First-principles data

According to r2SCAN+rVV10, TaMoN(001) grown on Ru(10-10), lattice match 2 has a W_sep of 2.87 J/m^2, a shortest distance across the interface of 2.11 Å and a contact potential across the interface of -2.06 eV.

At the r2SCAN+rVV10 level, TiAlN2(110) [rock salt (100)] grown on InAs(110), lattice match 2 (remark: this method failed a lab check: work of separation) shows a W_sep of 0.846 J/m^2.